DFT results

HSE06 gives a Sc–C defect pair (Sc_{Hf}–C_{O}) in Hf1 O4 Zr1 (space group Pc, No. 7) (polar orthorhombic phase, Hf and Zr in alternate (001) planes, charge +2, spin 1/2, on the O site with 1 Hf and 2 Zr at a mean 2.11 Å, about C1 symmetry, nucleus: Zr with 7 O at 2.09 to 2.26 Å, 3.21 Å from the atom with the most spin) (remark: the isotropic part is numerically unsure by about 3 MHz; the isotropic part lacks core polarization) an isotropic ⁹¹Zr hyperfine coupling a of -16.4 MHz.